Calculations on Mo(110) under a methylated silica monolayer that faces it with 4 methyl groups per Si8O12 cell (a model of a low-k dielectric) with r2SCAN+rVV10 (remark: an idealized interface) yield a d$_{min}$(Mo-C) of 3.14 Å, a d$_{min}$(Mo-H) of 2.54 Å, a d$_{min}$(Mo-O) of 5.04 Å, a d$_{min}$(Mo-Si) of 4.89 Å, a work function including the monolayer's own dipole of 3.75 eV and a Bader charge of the monolayer per cell of -0.16 e.
Calculations on gaseous MoCp(allyl)(CO)2 with PBE0-D3(BJ) yield a min. d(Mo-C) (central atom–ligand) of 1.937 Å, a longest Mo–C distance from central atom to ligand of 2.394 Å, a central Mo atomic charge from intrinsic atomic orbitals of 0.64 e and a QTAIM charge on the central Mo of 1.33 e.